Computed values

At the r²SCAN level, a GaHg₂SCl₂(111) slab [C2/m, monoclinic] shows an ionization potential of 5.84 eV.
According to r²SCAN+rVV10, the (105) surface of ZnInN2 [I-42d] has a surface energy of 0.07 J/m².
At the r²SCAN+D4 level, CdTm₂O₂Cl₄ [P-3m1, trigonal] shows a volume of 20.5 Å³ per atom.
According to r²SCAN+rVV10, Bi4Te3S3 [R3m] has a shear modulus of 20 GPa and a Young's modulus of 49 GPa.
At the r²SCAN level, VLiK₂O₄ [P2₁, monoclinic] shows a density of 2.67 g/cm³, an energy above competing phases of 9 meV/atom and a cohesive energy of 4.85 eV/atom.
According to PBE0, TaZrLaO₆ [P312, trigonal] has a calculated least direct gap of 6.71 eV, a calculated band gap with spin-orbit coupling of 6.65 eV, a density of 6.51 g/cm³ and an energy above competing phases of 41 meV/atom.
According to r²SCAN+U+rVV10, NiBaO₂ [Cmcm, orthorhombic] has a shear modulus of 35 GPa and a Young's modulus of 94 GPa.
At the HSE06 level, Nb₂CdTl₄O₈ [P-4, tetragonal] shows a net magnetic moment of 0.00 μB per atom.
According to GGA-PBEsol, RhTi₃Hf₂Sb₃ [P6₃/mcm, hexagonal] has a volume of 18.5 Å³ per atom.
At the HSE06 level, Ga₂MgN₂ [R-3m, rhombohedral] shows a net magnetic moment of 0.00 μB per atom.
According to r²SCAN, an ordered Cd₀.₅Zn₀.₅I₂(112) slab [I4₁cd, tetragonal] has a surface energy of 0.12 J/m².
At the r²SCAN level, NaC₆ [Pmmm, orthorhombic] shows a volume of 10.7 Å³ per atom.